Calculated properties

G₀W₀@r2SCAN gives antifluorite K₂O (Fm3̄m) (gap: G0W0) a calculated Eg^dir (G0W0, no excitonic effects) of 4.24 eV.